Simulation summary

Sr2HfTiO6 in I4/m, (100) surface, 8.4 Å film | GGA-PBE | ionization potential 6.06 eV
silicon carbide (SiC) in P3m1, #156, (11-20) face, thickness t = 9.3 Å | r²SCAN (remark: doubtful: it includes the strain energy of another functional's geometry) | surface energy 2.83 J/m² [expt.: SiC (phase not stated): mean surface energy 2.8 J/m² (ceramic)]